hexagonal Y2O2S (P-3m1)
functional: PBEsol
a-axis length: 3.756 Å
unit-cell parameter c: 6.526 Å
density: 5.037 g/cm³
average nearest-neighbour interatomic distance: 2.364 Å
smallest interatomic separation: 2.243 Å
experimental value: a = 3.79, c = 6.596 Å, density 4.86 g/cm³ (trigonal, 293 K)

TiPBr (P3m1, no. 156)
functional: r2SCAN+D3(BJ)
a-axis length: 3.534 Å
unit-cell parameter c: 6.058 Å

1T-PtTe2
functional: PBEsol
a-axis length: 4.038 Å
unit-cell parameter c: 5.119 Å
density: 10.35 g/cm³
average nearest-neighbour interatomic distance: 2.691 Å
smallest interatomic separation: 2.691 Å
experimental value: a = 4.026, c = 5.221 Å (Cd(OH)2 type, 293 K, X-ray powder diffraction), density 10.16 g/cm³ (moncheite)

CuSnO2 (P4mm)
functional: PBE+D3(BJ)
a-axis length: 3.856 Å
density: 5.907 g/cm³
average nearest-neighbour interatomic distance: 2.034 Å
mean layer spacing: 4.050 Å

GeO (P4/nmm)
functional: r2SCAN+rVV10
a-axis length: 3.554 Å
unit-cell parameter c: 4.305 Å

ordered Sn0.375Si0.625 (Pmm2, no. 25), Ga atom occupying a Sn lattice site (Ga_{Sn}) (site 1 of 3), substituted fraction x = 1/12
functional: r2SCAN
a-axis length: 4.044 Å
unit-cell parameter b: 4.128 Å
unit-cell parameter c: 11.87 Å
average distance from the dopant site to its 4 nearest neighbors: 2.422 Å
per-atom volume change ΔV/V_0: -1.507 %

2H-CuGaO2 (P63/mmc)
functional: PBE
a-axis length: 3.015 Å
unit-cell parameter c: 11.55 Å

InAl2N3 (Cmc2_1, no. 36)
functional: PBE
a-axis length: 3.256 Å
unit-cell parameter b: 17.14 Å
unit-cell parameter c: 5.274 Å

TaMoS2Se2 (P-6m2, no. 187), Te atom occupying a Se lattice site (Te_{Se}), substituted fraction x = 1/8
functional: PBE+D3(BJ)
a-axis length: 3.300 Å
unit-cell parameter c: 12.36 Å
average distance from the dopant site to its 3 nearest neighbors: 2.696 Å
per-atom volume change ΔV/V_0: 1.314 %

ordered AlAs0.5P0.5 (P3m1, no. 156)
functional: PBE
a-axis length: 3.967 Å
unit-cell parameter c: 6.518 Å

CuPt-ordered InAs0.5Sb0.5
functional: r2SCAN
a-axis length: 4.480 Å
unit-cell parameter c: 21.98 Å

Al2O3 (R3m, no. 160)
functional: PBEsol
a-axis length: 3.017 Å
unit-cell parameter c: 17.32 Å